Simulation summary

the gas-phase ligand exchange SiCl4 + SiH4 → SiHCl3 + SiH3Cl by transition-state theory with Eckart tunneling on r2SCAN-D4//ωB97X-D3(BJ) (remark: not checked against measurements) -> log10(k_∞/cm³ molecule⁻¹ s⁻¹) at 100 °C -37.8, log10(k_∞/cm³ molecule⁻¹ s⁻¹) at 200 °C -32.5, log10(k_∞/cm³ molecule⁻¹ s⁻¹) at 300 °C -29.1, log10(k_∞/cm³ molecule⁻¹ s⁻¹) at 400 °C -26.6
the gas-phase abstraction Ru(EtCp)(dmpd) + H → Ru(cyclo[C(CHCH3)CHCHCHCH])(dmpd) + H2, dmpd: 2,4-dimethylpentadienyl by transition-state theory with Eckart tunneling on PBE0-D3(BJ)//ωB97X-D3(BJ) (remark: not checked against measurements) -> log10(k_∞/cm³ molecule⁻¹ s⁻¹) at 100 °C -12.3, log10(k_∞/cm³ molecule⁻¹ s⁻¹) at 200 °C -12.0, log10(k_∞/cm³ molecule⁻¹ s⁻¹) at 300 °C -11.8, log10(k_∞/cm³ molecule⁻¹ s⁻¹) at 400 °C -11.6
vapor-phase ligand metathesis of SiCl(CH₃)₃ with AlCl₃ giving SiCl₂(CH₃)₂ and Al(CH₃)Cl₂ by transition-state theory with Eckart tunneling on PW6B95-D3(BJ)//ωB97X-D3(BJ) (remark: not checked against measurements) -> log10(k_∞/cm³ molecule⁻¹ s⁻¹) at 100 °C -31.9, log10(k_∞/cm³ molecule⁻¹ s⁻¹) at 200 °C -28.3, log10(k_∞/cm³ molecule⁻¹ s⁻¹) at 300 °C -26.0, log10(k_∞/cm³ molecule⁻¹ s⁻¹) at 400 °C -24.4
gas-phase reaction In(CH₃)₃ + HI → In(CH₃)₂I + CH₄ by transition-state theory with Eckart tunneling on PW6B95-D3(BJ)//ωB97X-D3(BJ) (remark: the same calculation in ωB97M-V missed its lab check on rates) -> log10(k_∞/cm³ molecule⁻¹ s⁻¹) at 100 °C -15.0, log10(k_∞/cm³ molecule⁻¹ s⁻¹) at 200 °C -14.7, log10(k_∞/cm³ molecule⁻¹ s⁻¹) at 300 °C -14.5, log10(k_∞/cm³ molecule⁻¹ s⁻¹) at 400 °C -14.3
gas-phase reaction Al(CH3CH(CH3)O)(CH3)2 + cyclo[OSiH2OSiH2OSiH2OSiH2] → Al(OSiH2OSiH2OSiH2OSiH2OCH(CH3)2)(CH3)2, second reactant: a molecular model of a siloxane ring of four Si; surface modeled: silica by transition-state theory with Eckart tunneling on ωB97M-V//ωB97X-D3(BJ) (remark: not checked against measurements; overstated, as the saddle lies below the reactants) -> log10(k_∞/cm³ molecule⁻¹ s⁻¹) at 100 °C -9.6, log10(k_∞/cm³ molecule⁻¹ s⁻¹) at 200 °C -9.6, log10(k_∞/cm³ molecule⁻¹ s⁻¹) at 300 °C -10.2, log10(k_∞/cm³ molecule⁻¹ s⁻¹) at 400 °C -11.2
gas-phase reaction Hf(CH3)2Cp2 + HOSiH2OSiH2OH → Hf(OSiH2OSiH2OH)(CH3)2Cp + CpH, second reactant: a molecular model of a pair of neighbouring silanols; surface modeled: silica by transition-state theory with Eckart tunneling on r2SCAN-D4//ωB97X-D3(BJ) (remark: not checked against measurements; a proton relay through the neighboring OH wasn't searched, and can be far lower; another of the model's groups binds in the highest saddle, which may lie too low; part of the path wasn't followed, so the barrier may be higher) -> log10(k_∞/cm³ molecule⁻¹ s⁻¹) at 100 °C -20.7, log10(k_∞/cm³ molecule⁻¹ s⁻¹) at 200 °C -20.0, log10(k_∞/cm³ molecule⁻¹ s⁻¹) at 300 °C -19.5, log10(k_∞/cm³ molecule⁻¹ s⁻¹) at 400 °C -19.1
vapor-phase ligand metathesis of In(CH₃)₃ with SiCl₄ giving In(CH₃)₂Cl and SiCl₃CH₃ by transition-state theory with Eckart tunneling on r2SCAN-D4//ωB97X-D3(BJ) (remark: not checked against measurements) -> log10(k_∞/cm³ molecule⁻¹ s⁻¹) at 100 °C -28.8, log10(k_∞/cm³ molecule⁻¹ s⁻¹) at 200 °C -26.0, log10(k_∞/cm³ molecule⁻¹ s⁻¹) at 300 °C -24.1, log10(k_∞/cm³ molecule⁻¹ s⁻¹) at 400 °C -22.8
gas-phase reaction AlF₃ + HI → AlF₂I + HF by transition-state theory with Eckart tunneling on PBE0-D3(BJ)//ωB97X-D3(BJ) (remark: the same calculation in ωB97M-V missed its lab check on rates; overstated, as the saddle lies below the reactants) -> log10(k_∞/cm³ molecule⁻¹ s⁻¹) at 100 °C -12.8, log10(k_∞/cm³ molecule⁻¹ s⁻¹) at 200 °C -12.0, log10(k_∞/cm³ molecule⁻¹ s⁻¹) at 300 °C -11.6, log10(k_∞/cm³ molecule⁻¹ s⁻¹) at 400 °C -11.5
vapor-phase ligand metathesis of Rh(CH₂CHCH₂)₃ with BH₃ giving RhH(CH₂CHCH₂)₂ and BH₂CH₂CHCH₂ by transition-state theory with Eckart tunneling on ωB97M-V//ωB97X-D3(BJ) (remark: not checked against measurements; a lower saddle may exist; overstated, as the saddle lies below the reactants) -> log10(k_∞/cm³ molecule⁻¹ s⁻¹) at 100 °C -16.2, log10(k_∞/cm³ molecule⁻¹ s⁻¹) at 200 °C -15.8, log10(k_∞/cm³ molecule⁻¹ s⁻¹) at 300 °C -15.5, log10(k_∞/cm³ molecule⁻¹ s⁻¹) at 400 °C -15.2
gas-phase reaction SiCl3(CH2CH2CH3) + Si(OH)3(Si(OH)3) → Si(OH)3(SiCl2(CH2CH2CH3)) + SiCl(OH)3, second reactant: a molecular model of an oxygen vacancy, which is an Si-Si bond; surface modeled: silica by transition-state theory with Eckart tunneling on PW6B95-D3(BJ)//ωB97X-D3(BJ) (remark: not checked against measurements; another of the model's groups binds in the highest saddle, which may lie too low) -> log10(k_∞/cm³ molecule⁻¹ s⁻¹) at 100 °C -44.3, log10(k_∞/cm³ molecule⁻¹ s⁻¹) at 200 °C -38.7, log10(k_∞/cm³ molecule⁻¹ s⁻¹) at 300 °C -35.0, log10(k_∞/cm³ molecule⁻¹ s⁻¹) at 400 °C -32.4
gas-phase reaction MoOF4 + SiH3NHSiH3 → MoO(N(SiH3)2)F3 + HF, second reactant: a molecular model of an imide bridge; surface modeled: silicon nitride by transition-state theory with Eckart tunneling on r2SCAN-D4//ωB97X-D3(BJ) (ωB97X-V for some structures) (remark: not checked against measurements) -> log10(k_∞/cm³ molecule⁻¹ s⁻¹) at 100 °C -21.3, log10(k_∞/cm³ molecule⁻¹ s⁻¹) at 200 °C -20.0, log10(k_∞/cm³ molecule⁻¹ s⁻¹) at 300 °C -19.2, log10(k_∞/cm³ molecule⁻¹ s⁻¹) at 400 °C -18.5
the gas-phase oxidative addition IrCl(CO)3 + NH3 → IrH(NH2)Cl(CO)3 by transition-state theory with Eckart tunneling on PW6B95-D3(BJ)//ωB97X-D3(BJ) (remark: the same calculation in ωB97M-V missed its lab check on rates; may be far slower at low pressure) -> log10(k_∞/cm³ molecule⁻¹ s⁻¹) at 100 °C -38.0, log10(k_∞/cm³ molecule⁻¹ s⁻¹) at 200 °C -32.9, log10(k_∞/cm³ molecule⁻¹ s⁻¹) at 300 °C -29.5, log10(k_∞/cm³ molecule⁻¹ s⁻¹) at 400 °C -27.0
the gas-phase ligand exchange Co(CH2CHCH2)(CO)3 + SiH3N(CH3)2 → Co(N(CH3)2)(CO)3 + SiH3CH2CHCH2 by transition-state theory with Eckart tunneling on PW6B95-D3(BJ)//ωB97X-D3(BJ) (remark: not checked against measurements; needs a change of spin, so may be far slower) -> decadic logarithm of the infinite-pressure rate coefficient in cm³ s⁻¹ molecule⁻¹ for the triplet route at 100 °C -38.7, decadic logarithm of the infinite-pressure rate coefficient in cm³ s⁻¹ molecule⁻¹ for the triplet route at 200 °C -33.6, decadic logarithm of the infinite-pressure rate coefficient in cm³ s⁻¹ molecule⁻¹ for the triplet route at 300 °C -30.2, decadic logarithm of the infinite-pressure rate coefficient in cm³ s⁻¹ molecule⁻¹ for the triplet route at 400 °C -27.8
the gas-phase ligand exchange Ir(hfac)(CO)2 + AlH3 → IrH(CO)2 + AlH2(hfac), hfac: hexafluoroacetylacetonate by transition-state theory with Eckart tunneling on PW6B95-D3(BJ)//ωB97X-D3(BJ) (remark: not checked against measurements; overstated, as the saddle lies below the reactants; the pair may be trapped as a complex) -> log10(k_∞/cm³ molecule⁻¹ s⁻¹) at 100 °C -10.3, log10(k_∞/cm³ molecule⁻¹ s⁻¹) at 200 °C -10.9, log10(k_∞/cm³ molecule⁻¹ s⁻¹) at 300 °C -11.3, log10(k_∞/cm³ molecule⁻¹ s⁻¹) at 400 °C -11.6
gas-phase reaction HF + Si(OCH3)(OSiH3)3 → CH3OH + SiF(OSiH3)3, second reactant: a molecular model of a methoxy group; surface modeled: silica by transition-state theory with Eckart tunneling on ωB97M-V//ωB97X-D3(BJ) (remark: not checked against measurements) -> log10(k_∞/cm³ molecule⁻¹ s⁻¹) at 100 °C -22.0, log10(k_∞/cm³ molecule⁻¹ s⁻¹) at 200 °C -20.4, log10(k_∞/cm³ molecule⁻¹ s⁻¹) at 300 °C -19.3, log10(k_∞/cm³ molecule⁻¹ s⁻¹) at 400 °C -18.5
the gas-phase protolysis NbF5 + N2H4 → Nb(NH2NH)F4 + HF by transition-state theory with Eckart tunneling on PBE0-D3(BJ)//ωB97X-D3(BJ) (remark: the same calculation in ωB97M-V missed its lab check on rates; the pair may be trapped as a complex) -> log10(k_∞/cm³ molecule⁻¹ s⁻¹) at 100 °C -16.6, log10(k_∞/cm³ molecule⁻¹ s⁻¹) at 200 °C -16.2, log10(k_∞/cm³ molecule⁻¹ s⁻¹) at 300 °C -15.9, log10(k_∞/cm³ molecule⁻¹ s⁻¹) at 400 °C -15.6